{"formula": "clean Si(001)-2×1", "case": "band of the wag of GeH2 bonded to Ge and Si (one mode per cell) at the reacting site after the step Ge2H6(g) → Ge2H5* + H* (at neighbouring atoms of two dimers in one row (bare Si and bare Si)), 2.4 nm² cell", "xc": "rev-vdW-DF2", "remark": "the product may have lower forms", "ω_harm [cm^-1]": 571}